Calculations on Na2AlF5 [Cmcm] with DFT (r2SCAN) yield a number of electrons in occupied 3p states per Al atom of 0.5, a mean energy of the filled aluminum 3p states measured from the valence band edge of -2.83 eV, a number of electrons in occupied 2p states per F atom of 5.7 and a mean energy of the filled fluorine 2p states measured from the valence band edge of -1.44 eV. Calculations on RuPtZnAl [F-43m] with DFT (r2SCAN) yield a number of electrons in occupied 3p states per Al atom of 2.4 and an occupied Al 3p band centre relative to E_F of -4.23 eV. With r2SCAN+U, we obtain for Cr(PO4)F [P-1] a number of electrons in occupied 3d states per Cr atom of 3.8, a mean energy of the filled chromium 3d states measured from the valence band edge of -3.36 eV, a number of electrons in occupied 3p states per P atom of 1.0, a mean energy of the filled phosphorus 3p states measured from the valence band edge of -5.48 eV, a number of electrons in occupied 2p states per O atom of 4.9 and a mean energy of the filled oxygen 2p states measured from the valence band edge of -3.24 eV. Calculations on NiMnAsO6 [P-31c] with r2SCAN+U yield a number of electrons in occupied 3d states per Ni atom of 8.1, an occupied Ni 3d band centre relative to E_F of -2.84 eV, a number of electrons in occupied 3d states per Mn atom of 4.8, an occupied Mn 3d band centre relative to E_F of -4.16 eV, a number of electrons in occupied 4s states per As atom of 0.6 and an occupied As 4s band centre relative to E_F of -9.63 eV. Calculations on Cr3Te4 [C2/m] with r2SCAN+rVV10 yield a number of electrons in occupied 3d states per Cr atom of 4.9, an occupied Cr 3d band centre relative to E_F of -2.41 eV, a number of electrons in occupied 5s states per Te atom of 1.8, an occupied Te 5s band centre relative to E_F of -11.69 eV, a number of electrons in occupied 5p states per Te atom of 4.5 and an occupied Te 5p band centre relative to E_F of -3.35 eV. Calculations on LaCo5Si3 [Cmcm] with DFT (r2SCAN) yield a number of electrons in occupied 3p states per Si atom of 3.1 and an occupied Si 3p band centre relative to E_F of -3.81 eV. With DFT (r2SCAN), we obtain for Y2Au4ZnIn [P4/mmm] a number of electrons in occupied 5s states per In atom of 1.3, an occupied In 5s band centre relative to E_F of -5.91 eV, a number of electrons in occupied 5p states per In atom of 2.5 and an occupied In 5p band centre relative to E_F of -3.12 eV. With DFT (r2SCAN), we obtain for ScAuGa [P-62m] a number of electrons in occupied 4p states per Ga atom of 2.6 and an occupied Ga 4p band centre relative to E_F of -3.20 eV. Calculations on CsAsBrF3 [P-1] with DFT (r2SCAN) yield a number of electrons in occupied 5p states per Cs atom of 6.0, a mean energy of the filled cesium 5p states measured from the valence band edge of -6.46 eV, a number of electrons in occupied 4s states per As atom of 1.6, a mean energy of the filled arsenic 4s states measured from the valence band edge of -7.72 eV, a number of electrons in occupied 4p states per As atom of 1.4 and a mean energy of the filled arsenic 4p states measured from the valence band edge of -4.77 eV. With DFT (r2SCAN), we obtain for La2RhPd3Ga4 [P-4m2] a number of electrons in occupied 5d states per La atom of 2.0, an occupied La 5d band centre relative to E_F of -2.55 eV, a number of electrons in occupied 4f states per La atom of 0.2, an occupied La 4f band centre relative to E_F of -1.86 eV, a number of electrons in occupied 4d states per Rh atom of 8.4 and an occupied Rh 4d band centre relative to E_F of -2.54 eV. With DFT (r2SCAN), we obtain for Ta2Ru3Pt3 [Pmmm] a number of electrons in occupied 5d states per Ta atom of 3.8, an occupied Ta 5d band centre relative to E_F of -3.48 eV, a number of electrons in occupied 4d states per Ru atom of 7.3, an occupied Ru 4d band centre relative to E_F of -2.70 eV, a number of electrons in occupied 5d states per Pt atom of 8.8 and an occupied Pt 5d band centre relative to E_F of -4.35 eV. With r2SCAN+U, we obtain for Na3Ca2UO6 [C2/m] a number of electrons in occupied 6d states per U atom of 1.7, a mean energy of the filled uranium 6d states measured from the valence band edge of -3.82 eV, a number of electrons in occupied 5f states per U atom of 2.6, a mean energy of the filled uranium 5f states measured from the valence band edge of -1.54 eV, a number of electrons in occupied 2p states per O atom of 5.0 and a mean energy of the filled oxygen 2p states measured from the valence band edge of -2.75 eV.